Calculated properties

r²SCAN run on Nb_Zn-doped MgZnO2 (Pmc2_1, 3.12% of Zn sites, 6.6×10^20 cm^-3), ordered alloy, periodic array of neutral dopants, at the undoped r2SCAN lattice, no spin-orbit coupling (remark: not checked against measurements) finished: mean energy of the lowest majority-spin Nb d level in the conduction band (above the valence band edge) = 3.00 eV, bottom of the lowest majority-spin Nb d level in the conduction band (above the valence band edge) = 2.99 eV, top of the lowest majority-spin Nb d level in the conduction band (above the valence band edge) = 3.03 eV, filling of the lowest majority-spin Nb d level in the conduction band = 100 %, share on Nb of the lowest majority-spin Nb d level in the conduction band = 79 %